Calculations on monoclinic NbTeSe (Cm) with vdW-DF3-opt2 (remark: doubtful: it includes the strain energy of another functional's geometry) yield a mixing energy relative to NbSe$_2$ and NbTe$_2$ in the R3m structure of 8.948 meV atom⁻¹.

Calculations on monoclinic Nb$_3$Te$_5$Se (Cm) with vdW-DF3-opt2 (remark: doubtful: it includes the strain energy of another functional's geometry) yield a mixing energy relative to NbSe$_2$ and NbTe$_2$ in the R3m structure of 7.162 meV atom⁻¹.